Computed values

Calculations on the In vacancy (VIn) in zinc-blende indium phosphide (charge -1, spin 1, about C2v symmetry, nucleus: P with 3 In at 2.52 to 2.53 Å, 3.99 Å from the atom with the most spin, mean of 2 alike) with DD-PBE0 on HSE06 geometries (remark: a lower, rearranged state exists; the ground state is unsure; the isotropic part lacks core polarization) yield an isotropic ³¹P hyperfine coupling constant of 64.4 MHz and an anisotropic part of the ³¹P hyperfine tensor, (A∥ − a_iso)/2 of 8.51 MHz.
Calculations on the P vacancy (VP) in zinc-blende gallium phosphide in #216 (charge -2, spin 1/2, about C2 symmetry, nucleus: P with 4 Ga at 2.34 to 2.41 Å, 2.41 Å from the atom with the most spin, mean of 2 alike) with DD-PBE0 on HSE06 geometries (remark: this charge is never the stable one; the isotropic part lacks core polarization) yield an isotropic ³¹P hyperfine coupling constant of 81.3 MHz and an anisotropic part of the ³¹P hyperfine tensor, (A∥ − a_iso)/2 of 10.2 MHz.